Computed values

Within LDA, Pt4TiSi3 in Cmm2 (remark: doubtful: it includes the strain energy of another functional's geometry) is found to have a formation energy of -0.62 eV/atom.
Within PET-OMat-S (machine-learned potential), monoclinic CoGeZr2 in P2_1/m is found to have a formation energy of -0.62 eV/atom.
Within BLYP, trigonal Hf6NO in P-31c (remark: doubtful: it includes the strain energy of another functional's geometry) is found to have a formation energy of -1.13 eV/atom.
orthorhombic AgCo2Cu6Ni6 in Fmm2 was studied in r2SCAN+rVV10 (remark: doubtful: it includes the strain energy of another functional's geometry), where its formation energy equals 0.10 eV/atom.